Q: What does GGA-PBE give for cubic Be2OsB2 [#205]?
A: The formation energy is 0.3 eV per atom.

Q: What does r²SCAN give for CsLuBiF7 [Imma]?
A: The density is 6.17 g/cm³, the energy above competing phases is 39 meV/atom and the cohesive energy is 4.74 eV/atom.